Computed values

formula  space group  case  lab value  method  remark  result
ZrSn3Se8  P-3m1  -1.5% biaxial strain in the (0001) plane  -  LDA  -  atomic volume 24.1 A^3/atom
BrCsI$_5$RbSi  Imm2  biaxial ε$_∥$ = +2.4%, (001) plane  -  PBE  doubtful  hole conductivity effective mass (directional harmonic mean) 0.947 m_0
silver gold antimonide (Ag$_3$Au$_3$Sb$_2$)  R3m  at 8 GPa  -  PBEsol  -  atomic volume 17.9 A^3/atom
tungsten molybdenum silicide (WMo$_2$Si$_6$)  C222  -1.6% uniaxial strain parallel to [010]  -  TPSS  -  energy relative to the unstrained structure 4.696 meV per atom; applied uniaxial stress (σ > 0 for tension) -7.129 GPa
GeS$_2$Sn  R$\bar{3}$m  -  -  MACE-MPA-0 (machine-learned potential)  -  C$_{44}$ 41.23 GPa; Poisson's ratio (Hill) 0.325; polycrystalline longitudinal elastic wave velocity v$_l$ 4.603 km/s; aggregate shear-wave velocity V$_S$ 2.345 km/s; Θ$_D$ (elastic) 276.8 K
hafnium zirconium vanadium oxide (Hf$_2$ZrVO$_8$)  Cmmm  -  -  PET-OMat-S (machine-learned potential)  -  atomic volume 12.2 A^3/atom
zirconium niobium tungsten nitride (ZrNbW$_2$N$_4$)  Pmm2  biaxial ε$_∥$ = -1%, (001) plane  -  PBEsol  -  atomic volume 10.3 A^3/atom
SnO2  P6222  -  SnO2 (P42/mnm): band gap = 3.7 eV (n-type)  r²SCAN+rVV10  -  calculated lowest direct band-gap energy E$_{dir}$ 2.467 eV